Calculations on Ga4NP3 [R3m, no. 160] with r²SCAN yield an enthalpy of formation of -0.36 eV atom⁻¹.
With rVV10, we obtain for Pt2SSeTe2 [R3m] a density of 8.819 g/cm³, a mean NN distance of 2.670 Å, an a of 3.846 Å, a lattice parameter c of 33.36 Å and a mean distance between the platinum site and the 6 closest atoms of 2.678 Å.
Calculations on Ge3SnO8 [Cmmm] with rigid-ion Morse (force field) yield a mean atomic volume of 10.0 Å3/atom.
Calculations on RbAlIn2Cl6 [R3, no. 146] with GGA-PBEsol yield a lowest optical phonon frequency at Γ (imaginary shown as negative) of 39.43 cm^-1, an ε_∞ (isotropic average) of 3.462, a directionally averaged long-wavelength refractive index of 1.861 and a double refraction (n_e − n_o) of -0.034.
With LAK, we obtain for NbTiSi2 [Pmn21, no. 31] a near-Fermi-level density of states (DOS, window half-width ≈ 0.2 eV) of 0.479 states/eV per atom.
Calculations on Mg2CdZn3O6 [P3m1, no. 156] (+1.6% biaxial strain in the (10-10) plane, other dimensions held) with DD-r²SCANH yield a calculated E_g^dir of 3.765 eV.
Calculations on Cd5Cu [P4/mmm, no. 123] with optB88-vdW yield a mean atomic volume of 20.6 Å3/atom.
Calculations on Mo2C [P-3m1, no. 164] with GGA-PBEsol yield a calculated energy gap of 0.00 eV. Experimentally, Mo2C (phase not stated) has a band gap of 0 eV (a metal, no gap).
With GGA-PBEsol, we obtain for ScGaO3 [Pcca] an enthalpy of formation of -2.70 eV atom⁻¹.
Calculations on Si4CGe3 [Amm2, no. 38] with PET-OMAD-S (machine-learned potential) yield an enthalpy of formation of 0.22 eV atom⁻¹.
Calculations on ScGe [Cmcm] (+1.6% biaxial strain in the (001) plane) with r²SCAN (remark: without LO-TO splitting) yield an ω_max(Γ) of 259 cm^-1.
Calculations on Ta3Mo3Ge2Si [P-62m, no. 189] with GGA-PBEsol yield a C33 of 342.7 GPa, a C44 of 139.8 GPa, a polycrystalline Poisson's ratio ν (Hill average) of 0.285, a polycrystalline longitudinal sound velocity of 5.732 km s⁻¹, a shear sound speed (polycrystalline) of 3.145 km s⁻¹ and an elastic Debye temperature θ_D of 419.6 K.
Calculations on La2RhGa [P4/mmm] with HSE06 yield a near-Fermi-level density of states (DOS, window half-width ≈ 0.2 eV) of 0.610 states/eV per atom and a ⟨v_F⟩ of 5.029 10⁵ m/s.
Calculations on Co4CuAgAl2 [Cmmm] with GGA-PBEsol (remark: doubtful: it relaxed to a cell whose proportions differ from the given one's by over 8%) yield an incompressibility of 169 GPa.
With r²SCAN+D3(BJ), we obtain for SrLu2S2H4 [I4/mmm, no. 139] (-0.5% uniaxial strain along [100]) a calculated energy gap of 0.58 eV.
With r²SCAN, we obtain for LuO3 [Cmcm, no. 63] (-1% biaxial strain in the (001) plane) a mean atomic volume of 11.1 Å3/atom.